{"formula": "Co2Rh9Ir", "sg": "P4/mmm", "xc": "DFT (r2SCAN)", "main component V_zz of the EFG tensor at Ir [×10²¹ V/m²]": -1.97, "Ir quadrupolar asymmetry parameter η_Q": 0.00}
{"formula": "Li7TaO6", "sg": "R3, rhombohedral", "case": "O self-interstitial (O_{i}), defect formation energy minimized over growth conditions", "xc": "r²SCAN with HSE06 band edges", "formation energy in the +2 charge state with the Fermi level at the valence band maximum [eV]": 0.21, "formation energy in the +1 charge state with the Fermi level at the valence band maximum [eV]": 1.00}
{"formula": "VPdAu", "sg": "I4mm, tetragonal", "case": "recoil-free γ-ray resonance absorption by gold-197", "xc": "DFT (r2SCAN)", "QS(Au) [mm/s]": 0.28, "main component V_zz of the EFG tensor at Au [×10²¹ V/m²]": 2.67, "Au quadrupolar asymmetry parameter η_Q": 0.13}
{"formula": "Cu5Si2S7", "sg": "Cc", "xc": "DFT (r2SCAN)", "minimum principal-axis bare plasma energy ħω_p,min [eV]": 1.06}
{"formula": "KAg2GeF8", "sg": "P-1, triclinic", "xc": "r²SCAN shifted to the HSE06 gap", "linear absorption coefficient (direct transitions, 589 nm) [per μm]": 4.6}
{"formula": "Co2NiPt8", "sg": "C2/m, monoclinic", "xc": "r²SCAN + SOC", "magnetocrystalline anisotropy constant [MJ/m³]": 3.04, "MCA energy [meV per magnetic atom]": 0.99, "magnetic anisotropy field H_K [T]": 14, "dimensionless magnetic hardness (κ)": 3.57, "upper limit of the energy product [kJ/m³]": 59}
{"formula": "Mg2OSe", "sg": "Pmmn, orthorhombic", "case": "Tm replacing Mg (Tm_{Mg}), under growth conditions most conducive to the defect, on the 2a site at (0.25, 0.25, 0.17)", "xc": "r²SCAN with HSE06 band edges", "remark": "further charges may be stable", "midgap formation energy [eV]": -0.10}
{"formula": "K3MnF6", "sg": "P21/c, monoclinic", "xc": "r²SCAN+U", "nearest-neighbour Mn–F distance [Å]": 1.86, "nearest-neighbour K–F distance [Å]": 2.53}